BiGa2Sb in I-42d, #122 by r2SCAN+rVV10 → ΔEf -0.10 eV per atom
BaSiP2 in C2/c, temperature: 600, bands: hse06, carriers: holes, doping: 19 by perturbation theory (r2SCAN) → high-frequency dielectric constant ε∞ used in the AMSET calculation 8.3